DFT results

freestanding (111)-oriented ZrO2 thin film 5 cation layers thick, cut from the ferroelectric orthorhombic Pca2_1 phase, polar axis c, with 4 H2O taken up on each face per 46 Å² cell | LDA on r2SCAN+rVV10 geometries (remark: not checked against measurements; includes the effect of the field from its faces' net charge) | excess energy per surface area (mean of both faces, relative to the crystal and free H2O at 0 K) -0.596 J/m² | energy relative to the bulk monoclinic (P21/c) phase and free H2O at 0 K -130.1 meV per cation